Calculated properties

With DFT (PBE), we obtain for tetragonal K2SbNbO6 [P4/mmm] a theoretical lowest direct bandgap of 1.435 eV.
With PET-MAD-S 1.6+D3(BJ) (machine-learned potential), we obtain for AlIn2GaN4 [Cm] (+0.75% shear strain between [010] and [100]) an E(ε) − E(0) of 0.192 meV atom⁻¹ and a shear stress of 0.599 GPa.